At the LDA on r²SCAN+rVV10 geometries level, wurtzite Ga0.833La0.167N, 180° domain wall, (10-10) wall plane (the zigzag inversion boundary IDB*, one random arrangement of 216 sites) (remark: not checked against measurements) shows a domain wall formation energy per unit area of 218 mJ/m² and a mean domain-wall motion barrier (rigid planar wall, one step) of 483 mJ/m².